{"formula": "α-quartz SiO2(0001) with 9.7 geminal silanols per nm², following Cl-for-OH substitution at 9.7 per nm²", "case": "1.44 nm² cell", "xc": "rev-vdW-DF2//r²SCAN+rVV10", "remark": "a rebuilt layer, which a real surface needn't reach", "vacuum-level shift ΔE_vac from the unmodified surface, with the slab-interior potential as reference [eV]": 0.34}
{"formula": "amorphous InGaZnO4 with 6.9 OH per nm²", "case": "Ta atom (bonded to 5 Cl, and to O of the surface) of intact adsorbed TaCl5, coverage 0.86 per nm²", "xc": "r²SCAN ΔSCF on r²SCAN+rVV10 geometries", "remark": "not checked against measurements; one small patch, and a learned potential made the glass; the surface is metastable, as it has a lower form; at best metastable, as a reacted form is lower; a bond of the surface opens; less sure for a transition metal in a compound", "Ta 4f7/2 CLS in the initial-state approximation, relative to Ta bonded to 5 Cl in an isolated TaCl5 molecule [eV]": -1.43}
{"formula": "near-interface oxygen vacancy in a-SiO2/a-InGaZnO4, structural model 2", "case": "2.1 Å into the amorphous InGaZnO4 from interface 2, total charge +2, reaction: H in the O vacancy + H on a nearby anion → the vacancy + H2", "xc": "r²SCAN + harmonic transition-state theory", "remark": "one path at one site in one model; only H's modes are counted; no tunnelling; not checked against measurements", "k_f,H/k_f,D at 125 °C": 2.3, "k_f,H/k_f,D at 400 °C": 1.8}
{"formula": "α-AlF3(01-12) with a single AlF3 ad-unit", "case": "reaction Al* + 3 F* + 2 Hacac(g) → AlF(acac)2(g) + 2 HF(g) at the added Al atom (originally bonded to 5 F), 1.92 nm² cell", "xc": "rev-vdW-DF2//r²SCAN+rVV10", "remark": "r2SCAN+rVV10 missed its lab check on which materials etch", "overall energy of reaction per atom etched [eV]": 1.99}
{"formula": "C2H4/wurtzite ZnO(10-10) adsorption system, fluorinated surface with 11.9 fluorine atoms/nm²", "case": "coverage 0.75 per nm², intact", "xc": "r²SCAN+rVV10", "remark": "not checked against measurements; the surface is metastable, as it has a lower form; a bond of the surface opens", "adsorbate binding energy E_b (more negative = stronger binding) [eV]": -0.66}
{"formula": "bare Mo(110)", "case": "reaction SiMe2(NMe2)2 → SiMe2(NMe2)* + NMe2* (SiMe2(NMe2)2 = bis(dimethylamino)dimethylsilane), 1.12 nm² cell", "xc": "r²SCAN+rVV10", "remark": "this method missed its lab check on barriers; crowded by its periodic images", "activation barrier from the adsorbed state [eV]": 0.10, "E_TS relative to the separated reactants [eV]": -1.74}
{"formula": "hydroxylated monoclinic HfO2(-111) surface (2.3 terminal OH/nm², 2.3 bridging OH/nm²)", "case": "surface O atom (bonded to 3 Hf, and to Hf of the adsorbate; 1.5 Å below the adsorbate-free surface's top heavy atom) beside the adsorbed product of the step O-H* + O-Hf(C5H5)(NMe2)2* → (O)2Hf(C5H5)(NMe2)* + HNMe2 (earlier: HfCp(NMe2)3 binds at O-H and loses NMe2 as HNMe2), coverage 0.76 per nm²", "xc": "r²SCAN+rVV10", "remark": "the product may have lower forms", "min. O-Hf bond distance [Å]": 2.07, "d_max(O–Hf) [Å]": 2.24, "bond length between surface O and adsorbate Hf [Å]": 2.78}
{"formula": "surface reaction Si3H8(a) → SiH3SiHSiH3(a) + H(a) on the Si termination of TiSi(210) (unit cell axes b < c < a)", "xc": "optB88-vdW//rev-vdW-DF2", "remark": "the same calculation in rev-vdW-DF2 missed its lab check; an adsorbate has partly split; it probably has a faster way to split", "activation energy from the adsorbed reactant [eV]": 0.67}
{"formula": "In-Ga-Zn oxide (amorphous, 1:2:1 metal atomic ratio)", "case": "O atom (bonded to 3 In and 1 Ga at 1.94 to 2.46 Å), defect-free, quenched sample 4", "xc": "r²SCAN with semicore states", "remark": "such values missed their lab check; a learned potential made the glass", "¹⁷O quadrupolar coupling constant C_Q [MHz]": 2.64}
{"formula": "gaseous RuCpEt(CO)2", "xc": "ωB97M-V//PBE0-D3(BJ)", "ground-state 2S+1": 1}
{"formula": "diamond cubic silicon", "case": "In_Si–Au_Si center, net spin 1 μB at charge -1 and 0 μB at charge -2", "xc": "r²SCAN", "remark": "one charge would lose its carrier to a band", "mass-weighted structural difference ΔQ = (Σ m_i ΔR_i²)^½ between charge states -1 and -2 [amu^½ Å]": 2.22, "largest single-atom relaxation between charge states -1 and -2 [Å]": 0.11}
{"formula": "near-interface regular oxygen atom, a-HfO2 on a-InGaZn4O7", "case": "1.8 Å into the amorphous InGaZn4O7 from interface 1, total charge +1, reaction: O-H → H on another O, sought towards the channel's middle", "xc": "r²SCAN + harmonic transition-state theory", "remark": "one path at one site in one model; only H's modes are counted; no tunnelling; not checked against measurements", "k_f,H/k_f,D at 125 °C": 3.8, "k_f,H/k_f,D at 400 °C": 2.4}
{"formula": "gaseous SiF2", "case": "name: silicon difluoride", "xc": "r²SCAN-D4//ωB97X-D3(BJ)", "remark": "this method's mean absolute error is over its lab check's limit", "vertical IP [eV]": 10.84, "adiabatic electron affinity E_ea [eV]": 0.50}
{"formula": "gaseous SiCl2(OSiMe3)", "case": "name: dichloro(trimethylsiloxo)silicon", "xc": "ωB97M-V//ωB97X-D3(BJ)", "remark": "not checked against measurements", "vertical IP [eV]": 8.50, "adiabatic ionization energy [eV]": 6.85, "vertical first electron affinity [eV]": 1.48, "adiabatic electron affinity E_ea [eV]": 2.67, "anion vertical electron detachment energy (VEDE) [eV]": 3.61}
{"formula": "hydroxylated α-Al2O3(0001) termination with 15.3 μ-OH/nm²", "case": "O atom (in H2HfO2; bonded to H and Hf; one of 2 alike) of the adsorbed product of the step O-H* + O-Hf(OH)3* → (O)2Hf(OH)2* + H2O (earlier: HfCl4 binds at O-H and loses Cl as HCl, then H2O replaces the grafted group's Cl with OH, releasing HCl (three times)), coverage 0.73 per nm²", "xc": "HSE06 ΔSCF on r²SCAN+rVV10 geometries", "remark": "its lab check passed, but had no case like this; the product may have lower forms", "binding energy E_b of the oxygen 1s level with respect to the vacuum level of the surface without adsorbates (calibrated to one measured line) [eV]": 535.39, "oxygen 1s core-electron binding energy shift (ΔCEBE) from the same level in the substrate [eV]": 1.24}
{"formula": "rearranged form of amorphous Si3N4 with NH2 and NH", "case": "one impact of a neutral 25 eV Ar atom, incident along the normal, aimed at a point 0.1 Å from the middle of the widest gap between the top atoms, on a line that passes 1.87 Å from H 2.1 Å below the top and 0.54 Å from N 3.1 Å below the top, slab at 0 K, at the moment of the greatest force on the projectile", "xc": "HSE06 on r²SCAN geometries", "remark": "not checked against measurements; one trajectory, not a mean; a learned potential made the glass", "potential energy change ΔE_pot from the resting slab and far-off projectile [eV]": 9.32}
{"formula": "zirconia", "sg": "No. 29", "case": "Cu_i defect", "xc": "DD-RSH-CAM", "remark": "a lower state may be missing; the carriers may be the host's own; a further charge may be stable; this method missed its lab check", "most positive stable charge [e]": 3, "lowest value of q among the stable charge states [e]": -1}
{"formula": "Si3≡Si• dangling bond near the Si2N2O/Si(001) interface", "case": "1.0 Å into the Si from interface 2, Fermi level at the VBM of Si, against H2 molecules", "xc": "r²SCAN", "remark": "one site in one model; not checked against measurements", "defect formation energy from the H-passivated site, charge state +1 [eV]": 1.25, "defect formation energy from the H-passivated site, charge state 0 [eV]": 0.98, "defect formation energy from the H-passivated site, charge state -1 [eV]": 1.65}
{"formula": "an O vacancy in amorphous In-Ga-Zn oxide (In:Ga:Zn = 1:1:2)", "case": "162-atom sample no. 4", "xc": "HSE", "remark": "a learned potential made the glass; not checked against measurements; corrected for the glass's own relaxation", "percolation barrier for migration, referenced to the deepest site, charge +2 [eV]": 1.08}
{"formula": "AlHMe2 adsorbed on Si0.5Ge0.5(100)-(2×1), with one H on each dimer atom", "case": "coverage 0.82 per nm², intact", "xc": "r²SCAN+rVV10", "remark": "not checked against measurements; one random arrangement of the alloy; counts from the monomer, though the vapour can be largely dimers", "adsorbate binding energy E_b (more negative = stronger binding) [eV]": -0.71}
{"formula": "the gas-phase dissociation Al(nBu)Cl2 → AlCl2 + nBu", "xc": "B2GP-PLYP-D3(BJ)//ωB97X-D3(BJ)", "remark": "not checked against measurements", "dissociation energy at 0 K [eV]": 3.36}
{"formula": "Ag impurity at the Σ5 (310)[001] symmetric tilt grain boundary in face-centered cubic Cu", "case": "one solute atom per 0.81 nm²", "xc": "RPBE", "remark": "only its sign in r2SCAN was checked against measurements", "solute-induced change in the work of separation per solute atom in the Rice-Wang model, solute staying where cleavage leaves it (negative = embrittling) [eV]": 0.06}
{"formula": "the gas-phase dissociative ionization e⁻ + HfI(NMe2)2 → HfI(NMe2) + NMe2⁺ + 2 e⁻", "xc": "B2GP-PLYP-D3(BJ)//ωB97X-D3(BJ)", "remark": "not checked against measurements; a ground state's spin is unsure; the ion is taken intact, though it has a lower isomer", "thermochemical onset at 0 K [eV]": 12.82}
{"formula": "gaseous SnCl4(thf)", "case": "name: tetrachloro(tetrahydrofuran)tin", "xc": "ωB97M-V//ωB97X-D3(BJ)", "negative of the cation's reorganisation energy from the neutral geometry (cation fragments into a loose complex) [eV]": -1.33, "adiabatic minus vertical energy of the anion (relaxed anion is a loose complex of fragments) [eV]": -1.26}